In the lab, NiP2 (C2/c) shows a formation enthalpy of -129.3 kJ/mol (298 K, relative to white phosphorus). NiP2 (space group Pnnm) was studied in LDA, where its E$_{form}$ equals -0.52 eV/atom.